Computed values

With DFT-r2SCAN, we obtain for CsCaSbBr6 in P312 a V/N of 42.6 Å³ per atom.